Calculated properties

* Nb3Sc6LiNa2N12 (space group No. 42): MACE-MPA-0 (machine-learned potential) formation enthalpy -1.37 eV/atom